- BHCl adsorbate on Co(0001): rev-vdW-DF2 minimum adsorbate–surface B–Co distance 1.92 Å, minimum adsorbate–surface H–Co distance 1.56 Å, length of the B–H bond in the adsorbed state 1.41 Å, length of the B–Cl bond in the adsorbed state 1.76 Å
- BO adsorbed on Co/Si-terminated CoSi(100): rev-vdW-DF2 minimum adsorbate–surface B–Co distance 1.82 Å, minimum adsorbate–surface B–Si distance 2.17 Å, minimum adsorbate–surface O–Si distance 1.88 Å, length of the B–O bond in the adsorbed state 1.30 Å